Y$_2$Si$_2$O$_7$ glass, reaction Y-O + NH3 → Y-NH2 + H-O of one molecule with one Y-O bond, at one 2.39 Å bond picked for a low transition state, with the attacked Y bonded to 8 O, and the leaving O to 1 Si and 2 Y at angles of 92° and 112° to the bond
functional: r2SCAN+rVV10
remark: not checked against measurements; a learned potential made the glass; other bonds change too; the search is unsure in glasses with a metal
encounter complex energy relative to the infinitely separated molecule and glass: -0.38 eV

gaseous Mg(NMe2), name: (dimethylamido)magnesium
functional: binary-encounter-Bethe (BEB) theory on G0W0 levels//ωB97X-D3(BJ)
remark: not checked against measurements
total ionisation cross section σ$_{ion}$ for 50 eV electrons: 12.6 Å²
total ionisation cross section σ$_{ion}$ for 70 eV electrons: 12.7 Å²
total ionisation cross section σ$_{ion}$ for 100 eV electrons: 11.9 Å²
total ionisation cross section σ$_{ion}$ for 200 eV electrons: 9.07 Å²
total ionisation cross section σ$_{ion}$ for 500 eV electrons: 5.16 Å²
total ionisation cross section σ$_{ion}$ for 1000 eV electrons: 3.08 Å²

amorphous InGaZnO_x (In/Ga/Zn molar ratio 2/3/1), In atom (bonded to 6 O at 2.07 to 2.36 Å) (the lower in coupling of 2 such), defect-free, quenched sample 6
functional: LAK on r2SCAN geometries
remark: such values missed their lab check, which had only other elements; a learned potential made the glass
C_Q (e²qQ/h) of ¹¹⁵In: -234 MHz

clean rutile SnO$_2$ (110) surface, ordered monolayer of the carboxylic acid C8H8O2 (R-COOH → RCOO* + H*, R = benzyl, H* on a surface anion), 2.33 molecules per nm², 1 per cell
functional: rev-vdW-DF2
remark: this kind of calculation missed its lab check; sensitive to the slab's thickness
monolayer thickness (top atom of the uncoated surface to top atom of the molecules, excluding H): 4.1 angstrom